DFT results

At the dielectric-dependent PBE0 level, a-Ta₀.₇La₀.₃O₂.₂ in contact with GaN (remark: a learned potential made the glass) shows a calculated Eg,ins of 5.73 eV.

According to DFT (r2SCAN), cubic ZnIrHfSc (space group F-43m, no. 216) has a net magnetization of 0.00 Bohr magnetons per atom.

At the r2SCAN+rVV10 with HSE06 band edges level, hexagonal WSe₂ (0001) with a L12 CuAu₃ (111) overlayer (remark: this method failed a lab check: a barrier's change between two metals on one substrate) shows a barrier height ΦBn of 0.642 eV and a barrier height ΦBp of 0.773 eV.

At the r2SCAN+rVV10 level, cubic NaCl (110)/tetragonal SrAu₂O₄ (110) shows a W_sep of 0.780 J m-2, a closest atomic contact across the interface of 2.16 angstrom and an interface dipole potential step ΔV of -0.225 eV.

According to r2SCAN+rVV10 with HSE06 band edges, tetragonal SnO₂ (101) with a delafossite PtCoO₂ (0001) overlayer (remark: this method failed a lab check: a barrier's change between two metals on one substrate) has a barrier height ΦBn of 1.25 eV and a barrier height ΦBp of 1.60 eV.

According to r2SCAN+rVV10, cubic HoTl (100)/cubic SrO (100) (remark: this method failed a lab check: work of separation) has a W_sep of 1.86 J m-2.

At the r2SCAN+rVV10 level, hexagonal MoTe₂ (0001)/monoclinic ZnSiO₃ (110) shows a W_sep of 0.402 J m-2, a closest atomic contact across the interface of 2.93 angstrom and an interface dipole potential step ΔV of -0.658 eV.

At the r2SCAN+rVV10 level, L12 CuAu₃ (100)/cubic LaMg₂ (100) shows a W_sep of 3.27 J m-2, a closest atomic contact across the interface of 2.56 angstrom and a contact potential difference Φ(film) − Φ(substrate) of 2.01 eV.

At the DFT (r2SCAN) level, Ir3Ta on amorphous ZrO2 (remark: a learned potential made the glass) shows a work function of the separated electrode of 4.60 eV and an unrelaxed Wad of 2.77 J m-2.

According to HSE06 + SOC, the AlAsSb (Sb fraction 0.25)/AlAs heterojunction (substrate: AlAs₀.₇₅Sb₀.₂₅(001)) has an electron barrier from the first layer into the second layer of -0.113 eV, a hole barrier from the first layer into the second layer of 0.286 eV, a calculated band gap of the first layer of 1.62 eV and a calculated band gap of the second layer of 1.79 eV.

According to DFT (r2SCAN), monoclinic SnBa₁₁O₁₂ (space group Cm, no. 8) (partner: Au(111)) has a W_adh with Au(111) (DFT, r²SCAN) of 0.42 J m-2, a wetting ratio with the gold (111) surface calculated using the r²SCAN meta-GGA of 0.24 and a specific interfacial energy in contact with gold (111) using the r2SCAN functional of 0.96 J m-2.

At the r2SCAN+rVV10 level, cubic MgAl₂O₄ (110)/cubic Ge (110) shows a W_sep of 1.10 J m-2, a closest atomic contact across the interface of 1.94 angstrom and an interface dipole potential step ΔV of -1.36 eV.